r2SCAN+rVV10 run on bare (111)-oriented palladium surface, surface Pd atom (bonded to H and 9 Pd, and to Ge of the adsorbate; 0.1 Å above the adsorbate-free surface's top heavy atom; one of 3 alike) beside reacted GeH4 (split into GeH (on Pd) and 3 × H (on Pd)), surface coverage 0.95 nm⁻² (remark: other products may be lower) finished: Pd–H bond length = 1.83 Å, shortest Pd-Pd bond distance = 2.75 Å, longest Pd-Pd bond distance = 2.82 Å, Pd–Ge bond length to the adsorbate = 2.34 Å